First-principles data

Ba<sub>3</sub>ScCo<sub>2</sub>O<sub>9</sub> in P-3m1
functional: PBEsol
remark: doubtful
formation energy from the elements: -2.17 eV atom⁻¹

Co<sub>3</sub>Ge<sub>2</sub>S<sub>2</sub> in R-3m
functional: PBEsol
calculated band gap: 0.00 eV

Be6CdHgSe8 in F-43m, on the lattice of Be6CdHgS8
functional: HSE06
calculated band gap: 3.04 eV

HfZr2TiN2 in Pm
functional: SCAN
electronic DOS in a window of about ±0.2 eV centered on the Fermi energy: 0.443 states/eV per atom

Rb<sub>2</sub>TiWN<sub>4</sub> in I-4
functional: PBEsol
average electron effective mass: 0.57 m₀

Ir8Ni3 in C2/m, -0.75% uniaxial strain along [001]
functional: r2SCAN
average volume per atom: 13.3 Å³/atom

Au<sub>5</sub>Zn<sub>4</sub>Sn in P4/mmm
functional: r2SCAN
average volume per atom: 16.9 Å³/atom

BeAs<sub>2</sub> in C2/c, (001)-plane biaxial strain: -1.6%
functional: r2SCAN
harmonic average of the effective mass of holes over crystal directions: 0.199 m₀
E(ε) − E(0): 4.687 meV/atom
mean biaxial stress (tension positive): -2.506 GPa

ScNbRuIn in P4mm
functional: BEEF-vdW
remark: without LO-TO splitting
top zone-centre optical mode: 233 cm-1

TaCo5Zn4 in P4/mmm
functional: PBEsol+SOC
net magnetization: 0.26 μ_B/atom

ZrMn2Ga3 in P4/mmm
functional: PBEsol
net magnetization: 0.00 μ_B/atom

1T-VS<sub>2</sub>, P = 1.5 GPa
functional: r2SCAN
electronic DOS in a window of about ±0.2 eV centered on the Fermi energy: 0.709 states/eV per atom
mean Fermi speed: 3.218 10⁵ m/s

Ca<sub>2</sub>Au<sub>2</sub>STeF<sub>2</sub> in P4mm
functional: r²SCAN+rVV10
average electron effective mass: 0.27 m₀

Ba2CuAg3O4 in C2/m, +2.4% biaxial strain in the (001) plane
functional: r²SCANh
calculated minimum direct energy gap: 2.627 eV

TiZnAl in P6<sub>3</sub>/mmc
functional: r²SCAN+D3(BJ)-ATM
formation energy from the elements: -0.36 eV atom⁻¹

Mg2Be3SSe4 in R3m
functional: evGW@r²SCAN
calculated minimum direct energy gap: 4.655 eV

W<sub>5</sub>Co in Cmmm, -2.25% [100] uniaxial strain, lateral dimensions fixed
functional: PET-OMat-S (machine-learned potential)
E(ε) − E(0): 10.53 meV/atom
σ (uniaxial, tension positive): -9.918 GPa

SiCl4 in I-43m
functional: r²SCAN+D3(BJ)
calculated minimum direct energy gap: 6.511 eV

MnAl in P4/mmm, +3% uniaxial strain along [110]
functional: OFR2
remark: doubtful: the cell isn't fully relaxed
electronic DOS in a window of about ±0.2 eV centered on the Fermi energy: 0.505 states/eV per atom
mean Fermi speed: 4.836 10⁵ m/s
spin polarisation near the Fermi level: -38.27 %
maximum site-projected spin moment: 2.468 μ_B
E(ε) − E(0): 6.459 meV/atom
σ (uniaxial, tension positive): 5.512 GPa
measured: unstrained MnAl (τ, P4/mmm): ordered moment = 1.94 μB (for Mn)

Ba<sub>2</sub>LuTaO<sub>6</sub> in P4/mmm
functional: r2SCAN
average volume per atom: 14.9 Å³/atom

Cu<sub>6</sub>GaSb in Pmm2
functional: AM05
average volume per atom: 13.2 Å³/atom

Zr<sub>4</sub>VN<sub>5</sub> in R-3m
functional: PBEsol
electronic DOS in a window of about ±0.2 eV centered on the Fermi energy: 0.449 states/eV per atom

Mg<sub>3</sub>La<sub>2</sub>O<sub>6</sub> in R3m
functional: r2SCAN
harmonic average of the effective mass of holes over crystal directions: 2.700 m₀

Al<sub>3</sub>Cu<sub>7</sub> in Cm
functional: PBEsol
avg. NN distance at the Al site (12 neighbors): 2.660 Å